Calculated properties

| formula | space group | method | remark | ΔE_mix vs. P4/mmm AuCu and P4/mmm AuAg [meV/atom] |
|---|---|---|---|---|
| monoclinic Au3Cu2Ag | C2/m | MS1 | doubtful: it includes the strain energy of another functional's geometry | 30.56 |